DFT results

compound  space group  system  theory  remark  result
IrAl  Pm3̄m, cubic  V_Al–He complex, He adjacent to 8 Ir and 6 Al  DFT (r2SCAN)  the real crystal is probably full of vacancies, unlike this ideal one; rough, from a coarse k-mesh  trace of the relaxation volume tensor -4.0 Å³
SiC (silicon carbide)  P6₃mc, hexagonal  sulfur substituting for carbon at a (0001) quadruple Shockley-type stacking fault, (4,4) in Zhdanov notation,, 4H polytype, Zhdanov symbol read towards the Si-terminated face, charge state q = 0  r2SCAN (VASP)  the charge may not stay on the guest  V_rel (far from the fault) 11.2 Å³
hafnon (hafnium silicate)  -  Al at the Si position next to an O vacancy, minimum-energy configuration at every charge state  DFT (r2SCAN)  not checked against measurements  defect relaxation volume in charge state +1 at E_F = E_VBM 3.1 Å³; relaxation volume for q = +1, E_F at the CBM 7.1 Å³; sensitivity of the defect formation energy to biaxial tensile strain in the (001) plane, charge state +1, electron chemical potential at the VBM -48 meV/%; lowest slope of formation energy vs. tensile strain among defect orientations, uniaxial stress along [100], charge +1, Fermi level at the valence band maximum -90 meV/%; formation energy change per unit tensile strain under [100] uniaxial stress, highest value over orientations, q = +1, E_F at the valence band maximum 45 meV/%
beta-silicon nitride  -  C at the Si position next to Hf at the Si position, minimum-energy configuration at every charge state  hybrid DFT (HSE06)  not checked against measurements  defect relaxation volume in charge state +1 at E_F = E_VBM 6.8 Å³; relaxation volume for q = +1, E_F at the CBM 9.0 Å³